Calculated properties

At the r2SCAN on HSE06 geometries level, Tc incorporated on the Al sublattice (TcAl) in aluminum nitride (AlN) (charge +2, spin 1, about C3v symmetry, nucleus: N with 4 Al at 1.88 to 1.96 Å, 2.92 Å from the atom with the most spin) shows an e²Qq/h (¹⁴N) of 0.56 MHz and a ∫(ρ↑ − ρ↓) dV over the atom's Voronoi cell of -0.005 electrons.